First-principles data

formula  space group  case  functional  remark  ionization potential [eV]  lab value
cassiterite (tin(IV) oxide)  -  (100)-oriented surface, film thickness 11.9 Å  DFT-LDA  -  8.3  SnO2 (P42/mnm): ionisation energy = 8.6 eV
Cd$_3$S$_2$Se  #156  (11-20)-oriented surface, film thickness 8.5 Å  revPBE  -  5.8  -
ordered Ge$_{0.5}$Si$_{0.5}$O$_2$  #14  (001)-oriented surface, film thickness 7.0 Å  DFT (PBEsol)  -  7.2  -
HfZrSeS$_3$  -  atomically thin sheet  HSE06@PBE  -  6.5  -
BiSbI6  R3  sheet, 1 layer  PBE+D3  -  6.2  -
ordered In$_{0.5}$Ga$_{0.5}$Se  #8  atomically thin sheet, 3-layer  r²SCAN+D3(BJ)  doubtful  5.3  -
LiInTe$_2$ (lithium indium ditelluride)  #156  (11-20)-oriented surface, film thickness 4.6 Å  DFT (PBE)  -  5.8  -
rutile-type silicon(IV) oxide  -  (110)-oriented surface, film thickness 12.0 Å  PW91  -  8.0  SiO2 (amorphous): ionisation energy = 9.4 eV
BiSbSeTe$_2$  #160  atomically thin sheet, 3-layer  r²SCAN+D3(BJ)  doubtful  4.5  -
HfO2  P42/nmc  (100) surface, 5.3 Å film  DFT (PBE)  -  4.6  -
Rb$_2$PdC$_2$  #164  (11-20)-oriented surface, film thickness 5.3 Å  DFT (PBEsol)  -  1.6  -
orthorhombic tin difluoride  -  (001)-oriented surface, film thickness 8.2 Å  HSE06@PBE  doubtful: the cells may differ in a second way, such as a distortion that only some of them made, so their differences needn't come from the stated change  6.4  -
Mo2S3Se  Pm  sheet, 2 layers  DFT-LDA  doubtful  5.5  -
PbO (plumbous oxide)  #31  atomically thin sheet, 1-layer-thick film  rev-vdW-DF2  -  4.9  -
ordered Mg$_{0.8}$Zn$_{0.2}$O  #12  (100)-oriented surface, film thickness 8.6 Å  WC  -  4.1  -
monoclinic gallium sesquioxide  -  (100)-oriented surface, film thickness 17.9 Å  PBE0@PBE  -  8.8  -
CdZn2Te3  P3m1  (11-20) surface, 6.7 Å film  DFT (PBEsol)  -  5.3  -
Sn2GeSeTe2  P3m1  (11-20) surface, 4.3 Å film  HSEsol  -  5.2  -
GaAl$_2$As$_3$  -  (100) surface slab, thickness ≈ 10 Å, indexed as {110} in the underlying cubic cell  DFT (PBEsol)  -  5.2  -
BAs  Fmm2  sheet, 1 layer  rVV10  -  5.0  -
In$_4$AlP$_3$As$_2$  #160  (11-20)-oriented surface, film thickness 8.4 Å  DFT (PBE)  -  5.2  -
Mg2SSe  R3m  (11-20) surface, 10.1 Å film  r2SCAN meta-GGA  -  6.5  -
Nb$_2$Se$_3$  #11  (010)-oriented surface, film thickness 5.2 Å  DFT (PBE)  -  4.7  -
Ga$_2$AlSb$_3$  #44  (010)-oriented surface, film thickness 19.5 Å  PBE+D3  -  4.6  -